Calculated properties

Task: estimate the r2SCAN result for the (1 9 1) surface plane of orthorhombic Nb5Ga13 (Cmmm, No. 65).
Answer: r2SCAN-calculated fluorine adsorption energy ΔE_F -1.673 eV

Task: estimate the r2SCAN result for the (1 0 0) surface plane of orthorhombic Ca3Cu4 (Immm, No. 71) (slab: large).
Answer: r2SCAN-calculated fluorine adsorption energy ΔE_F -3.022 eV

Q: What does r2SCAN give for Hf2ZnN (P63/mmc) (slab: large) (remark: −2.87 eV on another face)?
A: The r2SCAN-calculated fluorine adsorption energy ΔE_F is -3.082 eV.

Q: What does r2SCAN give for the (0 1 0) surface plane of orthorhombic MoRh2 (Pnma, No. 62)?
A: The r2SCAN-calculated fluorine adsorption energy ΔE_F is -1.26 eV.

Q: What does r2SCAN give for the (1 0 1) surface plane of orthorhombic HfMnSi (Pnma, No. 62) (slab: large)?
A: The r2SCAN-calculated fluorine adsorption energy ΔE_F is -2.617 eV.

Q: What does r2SCAN give for the (0 1 0) surface plane of orthorhombic Zr3ZnN (Cmcm, No. 63) (slab: large)?
A: The r2SCAN-calculated fluorine adsorption energy ΔE_F is -2.444 eV.

Q: What does r2SCAN give for the (0 0 1) surface plane of tetragonal AcNb4O6 (P4/mmm, No. 123)?
A: The r2SCAN-calculated fluorine adsorption energy ΔE_F is -3.242 eV.

Task: estimate the r2SCAN result for the (1 2 3) surface plane of tetragonal Cr9CoB6 (I4/m, No. 87).
Answer: r2SCAN-calculated fluorine adsorption energy ΔE_F -1.844 eV

Q: What does r2SCAN give for the (1 1 1) surface plane of modified-fluorite RuO2?
A: The r2SCAN-calculated fluorine adsorption energy ΔE_F is 0.108 eV.

Q: What does r2SCAN give for cubic Nb6PdPt (Pm-3, No. 200)?
A: The r2SCAN-calculated fluorine adsorption energy ΔE_F is -2.395 eV.

Task: estimate the r2SCAN result for the (10-10) surface of Li5Ni9P7 (P-6).
Answer: r2SCAN-calculated fluorine adsorption energy ΔE_F -1.329 eV

Task: estimate the r2SCAN result for the (301) surface of UNi8 (I4/mmm).
Answer: r2SCAN-calculated fluorine adsorption energy ΔE_F -1.54 eV

Q: What does r2SCAN give for the (0001) surface plane of Ti2AlN MAX phase (slab: large)?
A: The r2SCAN-calculated fluorine adsorption energy ΔE_F is -3.102 eV.

Task: estimate the r2SCAN result for the (1 0 0) surface plane of cubic Zr3InN (Pm-3m, No. 221) (slab: large).
Answer: r2SCAN-calculated fluorine adsorption energy ΔE_F -2.417 eV

Task: estimate the r2SCAN result for the (10-12) surface plane of trigonal YHf2N3 (P-3m1, No. 164).
Answer: r2SCAN-calculated fluorine adsorption energy ΔE_F -2.886 eV

Task: estimate the r2SCAN result for the (111) surface of Nb3Co (Pm-3n).
Answer: r2SCAN-calculated fluorine adsorption energy ΔE_F -2.576 eV